Crystal  Space group  System  Functional  Calculated smallest direct gap [eV]
BeCN2  I-42d  -  GW (G0W0@r2SCAN)  7.109
SrAg2GeS2Se2  P1  -3% biaxial strain in the (010) plane  GW (G0W0@HSE06)  1.425